amorphous 4:1:1 indium-gallium-zinc oxide, O atom (bonded to 2 In and 1 Ga; 3.09 Å from the defect) at interstitial H (charge +1; as a hydroxyl; nearest metals Ga at 2.7 Å, In at 2.7 Å, In at 2.8 Å, In at 2.9 Å and In at 3.0 Å); LAK on r²SCAN geometries (remark: such values missed their lab check; a learned potential made the glass; includes a lasting rearrangement of the glass); C_Q (e²qQ/h) of ¹⁷O 5.42 MHz
Ru(dmbd)(CO)3 adsorbed on Ru(10-15) precovered with 5.9 CO per nm², 1.69 nm² cell, dmbd: 2,3-dimethylbutadiene; r²SCAN+rVV10//rev-vdW-DF2 (remark: the same calculation in rev-vdW-DF2 missed its lab check on clean surfaces; it may split as it lands); change in E_ads with respect to the pristine surface (positive = less strongly bound) 0.40 eV
c-BAs, barium incorporated on the boron sublattice; DD-RSH-CAM (remark: this method missed its lab check); (-/0) acceptor level above the valence band 0.95 eV; (-/0) acceptor level below the conduction band 0.84 eV
hydroxylated β-Ga2O3(010) (5.8 terminal OH/nm², 5.8 bridging OH/nm²), C atom (bonded to 3 H and O) of intact adsorbed MeOH, adsorbed at an areal density of 0.73/nm²; r²SCAN ΔSCF on r²SCAN+rVV10 geometries (remark: not checked against measurements); C 1s BE shift referenced to C with 3 H and one O as bonded neighbours in methanol vapour -0.57 eV; initial-state part of the C 1s shift (relative to C bonded to 3 H and O in gaseous MeOH) 0.81 eV; final-state (screening) part of the C 1s shift (relative to C bonded to 3 H and O in gaseous MeOH) -1.38 eV
N2H4* dissociation to NH2NH* + H* on I/Mo(110) with 6.2 I atoms/nm², surface cell area 1.12 nm²; harmonic transition-state theory on optB88-vdW//rev-vdW-DF2 (remark: the same calculation in rev-vdW-DF2 missed its lab check on clean surfaces' barriers; any barrier to entering the layer is left out); log10(sr) at 300 °C, with sr the reactive sticking coefficient without blocking by the layer -0.7
adsorbate-free Cu(111), C atom (in CO; bonded to O, and to 3 Cu of the surface) of reacted Fe(CO)5 (split into C4FeO4 (on Cu) and CO (on Cu)), adsorbed at an areal density of 1.14/nm²; RPBE ΔSCF on r²SCAN+rVV10 geometries (remark: not checked against measurements; other products may be lower); core-level C 1s binding-energy shift (relative to C bonded to O and Fe in gaseous Fe(CO)5, a mean over 5 such atoms, after adding the adsorbate-free surface's work function) -3.45 eV
In substituting for one Zr atom at a depth of 4.3 Å in Si-terminated ZrSi2(021), axes c < a < b; BEEF-vdW on rescaled rev-vdW-DF2 geometries (remark: the same calculation in rev-vdW-DF2 missed its lab check on pure metals); E_form(In_Zr) with respect to InH3(g) − 3/2 H2(g) and solid Zr 3.07 eV
amorphous 1:1:2 indium-gallium-zinc oxide, O atom (bonded to 1 In, 1 Ga and 2 Zn; 3.06 Å from the defect) at an O vacancy (charge 0; the missing O was bonded to 2 In, 1 Ga and 1 Zn; nearest metals Ga at 1.6 Å, In at 1.9 Å, Zn at 2.3 Å, In at 2.7 Å and Ga at 3.0 Å); r²SCAN (remark: such values missed their lab check; a learned potential made the glass; includes a lasting rearrangement of the glass); C_Q (e²qQ/h) of ¹⁷O 3.14 MHz; EFG asymmetry parameter η 0.46
Pt (No. 225), Mo substituting for Pt at the (111) coherent twin boundary; r²SCAN (remark: not checked against measurements; the reference site may not be converged); segregation energy at the site closest to the fault plane (negative = bound) -0.065 eV
TaAl3 (No. 139), carbon-vacancy pair (C_i–V_Al), vacant Al 2b site, D0_22 (TiAl3-type) lattice; r²SCAN; relaxation volume in a 256-site supercell 3.6 Å³; separation between the defect atom and its nearest Ta neighbour 2.03 Å; offset of the C atom from the centre of the vacant lattice site 1.83 Å; QTAIM charge of the C defect atom -2.69 e
hydrolysis of the Si–O bond of Si(CH3)(OH)2-OSiH3 (a low-k organosilicate cluster model) in aqueous solution, with 1 more explicit water, in pure H2O, direct path bypassing any adduct; PBE0-D3(BJ)/SMD//B3LYP-D4 (remark: this method missed its lab check; the change with temperature is unreliable); log10 of the pseudo-first-order Eyring rate constant per bond in s⁻¹ at 80 °C in pure water -6.9; log10 of the pseudo-first-order Eyring rate constant per bond in s⁻¹ at 160 °C in pure water -4.8
hydroxylated (-111)-oriented monoclinic ZrO2 surface with 4.5 × 10¹⁴ bridging OH/cm², band of the Hf-O stretch of O bonded to Hf and three Zr (mixed with the Zr-O stretch of O bonded to Hf and three Zr; Zr-O stretch of O bonded to Hf and Zr; one mode per cell) at the reacting site before the step O-H* + O-HfCl3* → (O)2HfCl2* + HCl (earlier: HfCl4 binds at O-H and loses Cl as HCl), cell area 1.3 nm²; PBEsol (remark: not checked against measurements; less sure, as it couples to atoms that were held); IR intensity per cell with the field normal to the surface 50 km/mol